Simulation summary

reaction Ru(EtCp)(dmpd)* → Ru(EtCp)* + dmpd* on Ru(10-15) precovered with 5.9 NH per nm², 1.69 nm² cell, dmpd: 2,4-dimethylpentadienyl | harmonic transition-state theory on rev-vdW-DF2 (remark: this method missed its lab check on clean surfaces' barriers; the layer rearranges into a higher form than its reference, and a lower one may exist; the search may have missed a lower arrangement of the layer; may be too fast, as any rise to the separated fragments isn't counted) | log10 of the rate constant of the forward reaction in s⁻¹ at 200 °C: 4.7 | log10 of the rate constant of the forward reaction in s⁻¹ at 300 °C: 6.1 | log10 of the rate constant of the forward reaction in s⁻¹ at 400 °C: 7.2 | decadic logarithm of the reactive sticking coefficient at 300 °C in the absence of blocking by the layer: 0.0
reaction Co(acac)3* → Co(acac)2* + acac* on Si-terminated CoSi2(111) precovered with 2.0 acac per nm², 1.49 nm² cell, acac: acetylacetonate | harmonic transition-state theory on optB88-vdW//rev-vdW-DF2 (remark: the same calculation in rev-vdW-DF2 missed its lab check on clean surfaces' barriers; the surface itself rearranges; a lower path may have been missed; DFT didn't follow the whole path; may be too fast, as any rise to the separated fragments isn't counted) | log10 of the rate constant of the forward reaction in s⁻¹ at 200 °C: -4.9 | log10 of the rate constant of the forward reaction in s⁻¹ at 300 °C: -2.3 | log10 of the rate constant of the forward reaction in s⁻¹ at 400 °C: -0.4 | decadic logarithm of the reactive sticking coefficient at 300 °C in the absence of blocking by the layer: -10.4
RhCl(CO)2* → Rh(CO)2* + Cl* on Rh(211) precovered with 7.5 CO/nm², surface cell area 1.07 nm² | harmonic transition-state theory on optB88-vdW//rev-vdW-DF2 (remark: the same calculation in rev-vdW-DF2 missed its lab check on clean surfaces' barriers; may be too fast, as any rise to the separated fragments isn't counted) | log10 of the rate constant of the forward reaction in s⁻¹ at 200 °C: 5.4 | log10 of the rate constant of the forward reaction in s⁻¹ at 300 °C: 6.7 | log10 of the rate constant of the forward reaction in s⁻¹ at 400 °C: 7.7
the reaction Mo(NH2)(PF3)5* → Mo(NH2)(PF3)4* + PF3* on Mo/N-terminated β-Mo2N(001) | harmonic transition-state theory on RPBE//rev-vdW-DF2 | log10 of the rate constant of the forward reaction in s⁻¹ at 200 °C: 0.0 | log10 of the rate constant of the forward reaction in s⁻¹ at 300 °C: 2.2 | log10 of the rate constant of the forward reaction in s⁻¹ at 400 °C: 3.7 | log10 of the reverse rate coefficient in s⁻¹ per surface site at 300 °C, for unit coverages of the reacting species: -7.0
(CH3)3CNH2(ads) → CH3C(CH2)(CH3)NH2(ads) + H(ads) on Mo(110) at an I precoverage of 5.3 nm⁻², surface cell area 1.12 nm² | harmonic transition-state theory on rev-vdW-DF2 (remark: this method missed its lab check on clean surfaces' barriers; may be too fast, as any rise to the separated fragments isn't counted) | log10 of the rate constant of the forward reaction in s⁻¹ at 200 °C: 4.1 | log10 of the rate constant of the forward reaction in s⁻¹ at 300 °C: 5.5 | log10 of the rate constant of the forward reaction in s⁻¹ at 400 °C: 6.6
reaction Ni(CH2CHCH2)(Cp)* → Ni(CH2CHCH)(Cp)* + H* on Si-terminated NiSi2(111) precovered with 2.6 N(CH3)2 per nm², surface cell area 1.15 nm² | harmonic transition-state theory on optB88-vdW//rev-vdW-DF2 (remark: the same calculation in rev-vdW-DF2 missed its lab check on clean surfaces' barriers; may be too fast, as any rise to the separated fragments isn't counted) | log10 of the rate constant of the forward reaction in s⁻¹ at 200 °C: -0.1 | log10 of the rate constant of the forward reaction in s⁻¹ at 300 °C: 2.3 | log10 of the rate constant of the forward reaction in s⁻¹ at 400 °C: 4.0 | decadic logarithm of the reactive sticking coefficient at 300 °C in the absence of blocking by the layer: -3.7
the reaction Ta(CH3)2(NH2)Cl2* → Ta(CH3)(NH2)Cl2* + CH3* on N-terminated ε-TaN(10-11) | harmonic transition-state theory on r²SCAN+rVV10//rev-vdW-DF2 (remark: the same calculation in rev-vdW-DF2 missed its lab check on barriers; a bond is so stretched that an adsorbate may be little more than its pieces) | log10 of the rate constant of the forward reaction in s⁻¹ at 200 °C: 10.6 | log10 of the rate constant of the forward reaction in s⁻¹ at 300 °C: 11.1 | log10 of the rate constant of the forward reaction in s⁻¹ at 400 °C: 11.4
cleavage of SiH2I2* into SiH2I* + I* on a tetragonal MoSi2(112) slab terminated by Si and pre-covered by 9.7 CO per nm², surface cell area 1.24 nm² | harmonic transition-state theory on optB88-vdW//rev-vdW-DF2 (remark: the same calculation in rev-vdW-DF2 missed its lab check on clean surfaces' barriers; the surface itself rearranges; the layer rearranges into a lower form than its reference; an adsorbed state may be short-lived; the layer has a lower arrangement that the search missed; the barrier may be too high, as the path starts above the reactants' lowest state; counts from the reactant's rearranged layer; the top may be too high, as its layer is in a higher form than the reactant's; may include a further rebuilding of the surface) | log10 of the rate constant of the forward reaction in s⁻¹ at 200 °C: -9.9 | log10 of the rate constant of the forward reaction in s⁻¹ at 300 °C: -6.0 | log10 of the rate constant of the forward reaction in s⁻¹ at 400 °C: -3.3
the reaction CHCC* → CCC* + H* on Si-terminated Mo5Si3(110) | harmonic transition-state theory on rev-vdW-DF2 (remark: this method missed its lab check on barriers) | log10 of the rate constant of the forward reaction in s⁻¹ at 200 °C: 2.9 | log10 of the rate constant of the forward reaction in s⁻¹ at 300 °C: 4.7 | log10 of the rate constant of the forward reaction in s⁻¹ at 400 °C: 6.0 | log10 of the reverse rate coefficient in s⁻¹ per surface site at 300 °C, for unit coverages of the reacting species: 3.4
reaction of adsorbed Al(N(CH3)2)2 with adsorbed CuCl to Al(N(CH3)2)2Cl* + Cu* on η2 phase CuAl(001), Al/Cu-terminated, axes b < c < a | harmonic transition-state theory on rev-vdW-DF2 (remark: this method missed its lab check on barriers) | log10 k_fwd (s⁻¹ per site, unit coverages) at 200 °C: 1.7 | log10 k_fwd (s⁻¹ per site, unit coverages) at 300 °C: 3.6 | log10 k_fwd (s⁻¹ per site, unit coverages) at 400 °C: 5.0 | log10 of the reverse rate coefficient in s⁻¹ per surface site at 300 °C, for unit coverages of the reacting species: 4.4
reaction Co(acac)2* → Co(CH3C(O)CHC(CH2)O)(acac)* + H* on Co/Si-terminated CoSi(100) precovered with 2.6 N(CH3)2 per nm², 1.56 nm² cell, acac: acetylacetonate | harmonic transition-state theory on r²SCAN+rVV10//rev-vdW-DF2 (remark: the same calculation in rev-vdW-DF2 missed its lab check on clean surfaces' barriers; the energy of spin polarization is rev-vdW-DF2's; the slab's lower magnetic state isn't used; may be too fast, as any rise to the separated fragments isn't counted; may be off by tenths of an eV, from the treatment of spin; may be bound too weakly, as this method favours another spin) | log10 of the rate constant of the forward reaction in s⁻¹ at 200 °C: 4.7 | log10 of the rate constant of the forward reaction in s⁻¹ at 300 °C: 5.9 | log10 of the rate constant of the forward reaction in s⁻¹ at 400 °C: 6.8
reaction AlCpCl* → Al(Cp)* + Cl* on Al-terminated D023-ZrAl3(110) | harmonic transition-state theory on optB88-vdW//rev-vdW-DF2 (remark: the same calculation in rev-vdW-DF2 missed its lab check on barriers) | log10 of the rate constant of the forward reaction in s⁻¹ at 200 °C: 11.3 | log10 of the rate constant of the forward reaction in s⁻¹ at 300 °C: 11.6 | log10 of the rate constant of the forward reaction in s⁻¹ at 400 °C: 11.8 | log10 of the reverse rate coefficient in s⁻¹ per surface site at 300 °C, for unit coverages of the reacting species: 11.5
the reaction N2H4* + Cl* → NH2NH* + HCl* on Ir(111) precovered with 7.8 Cl per nm², 1.03 nm² cell | harmonic transition-state theory on RPBE//rev-vdW-DF2 (remark: the layer rearranges into a higher form than its reference, and a lower one may exist; the barrier may be too high, as the path starts above the reactants' lowest state; the search may have missed a lower arrangement of the layer) | log10 k_fwd (s⁻¹ per site, unit coverages) at 200 °C: 7.7 | log10 k_fwd (s⁻¹ per site, unit coverages) at 300 °C: 8.8 | log10 k_fwd (s⁻¹ per site, unit coverages) at 400 °C: 9.6
surface reaction AlH(CH3)2* + NiCl2* ⟶ AlH(CH3)2Cl* + NiCl* on the Al-terminated NiAl(100) slab | harmonic transition-state theory on rev-vdW-DF2 (remark: this method missed its lab check on barriers) | log10 k_fwd (s⁻¹ per site, unit coverages) at 200 °C: 8.8 | log10 k_fwd (s⁻¹ per site, unit coverages) at 300 °C: 9.4 | log10 k_fwd (s⁻¹ per site, unit coverages) at 400 °C: 9.8
surface reaction HfNI2_ads → HfI2_ads + N_ads on HfN(100) terminated by both Hf and N atoms | harmonic transition-state theory on RPBE//rev-vdW-DF2 | log10 of the rate constant of the forward reaction in s⁻¹ at 200 °C: -21.1 | log10 of the rate constant of the forward reaction in s⁻¹ at 300 °C: -15.2 | log10 of the rate constant of the forward reaction in s⁻¹ at 400 °C: -11.0 | log10 of the reverse rate coefficient in s⁻¹ per surface site at 300 °C, for unit coverages of the reacting species: 6.9
the reaction SiH3Cl* → SiH3* + Cl* on Si-terminated C54-TiSi2(111) precovered with 3.7 N(CH3)2 per nm², 1.36 nm² cell | harmonic transition-state theory on rev-vdW-DF2 (remark: this method missed its lab check on clean surfaces' barriers; an adsorbed state may be short-lived; it may split as it lands; the layer rearranges into a higher form than its reference, and a lower one may exist) | log10 of the rate constant of the forward reaction in s⁻¹ at 200 °C: 3.1 | log10 of the rate constant of the forward reaction in s⁻¹ at 300 °C: 4.4 | log10 of the rate constant of the forward reaction in s⁻¹ at 400 °C: 5.3